First-principles data

A surface Ga atom (bonded to 4 O, and to O of the adsorbate; 2.6 Å below the adsorbate-free surface's top heavy atom) beside intact adsorbed EtOH on InGaZnO4 (amorphous, 6.9 surface OH per nm²) (areal coverage of 0.86 per square nanometer) was studied in r2SCAN ΔSCF on r2SCAN+rVV10 geometries (remark: its lab check passed, but had no case like this; one small patch, and a learned potential made the glass; the surface is metastable, as it has a lower form; its calibration, in a metal, may not carry over), where its binding energy Eb of the gallium 2p3/2 level with respect to the vacuum level of the surface without adsorbates (calibrated to one measured line) equals 1122.21 eV.